Calculated properties

| compound | space group | method | remark | harmonic mean of the directional hole effective masses [mₑ] |
|---|---|---|---|---|
| MoWTe₄ | P6̄m2, No. 187 | optB88-vdW | doubtful | 1.310 |